crystal & symmetry & theory & states at Fermi level with spin-orbit coupling [per eV per atom] \\
\hline
triclinic barium bismuth zirconium oxide Ba$_{2}$BiZrO$_{6}$ & P$\bar{1}$, no. 2 & r2SCAN meta-GGA & 0.25 \\